First-principles data

[PBE] Nb2Se5 (#12): V/N = 35.4 Å³/atom
[PBEsol] BaSnN2C2S2Cl2 (#6): V/N = 21.3 Å³/atom
[PBEsol] Ca2TiGeN4 (#82), (001)-plane biaxial strain: -3%: V/N = 13.9 Å³/atom
[r2SCAN] Bi2SbTe3 (#164), (0001)-plane biaxial strain: -1.6%: V/N = 32.7 Å³/atom